DFT results

With r2SCAN, we obtain for Y2Ag2NpS6 (space group C2/m) an energy of formation of -1.63 eV per atom. With r2SCAN, we obtain for GaNb4Si (space group P4/mcc) an energy of formation of -0.49 eV per atom. Calculations on NbZr2Mg (space group P4/mmm) with r2SCAN yield an energy of formation of 0.06 eV per atom. Calculations on Nb3Be2 (space group P4/mbm) with r2SCAN yield an energy of formation of -0.15 eV per atom. With r2SCAN, we obtain for RbBeTiS3 (space group Cmcm) an energy of formation of -1.46 eV per atom. Calculations on CuN4H12I4 (space group C2/m) with r2SCAN+U+rVV10 yield an energy of formation of -0.40 eV per atom. Calculations on Au3Mg6Ba (space group P21/m) with r2SCAN yield an energy of formation of -0.46 eV per atom. Calculations on La5Ge2Bi (space group I4/mcm) with r2SCAN yield an energy of formation of -0.91 eV per atom.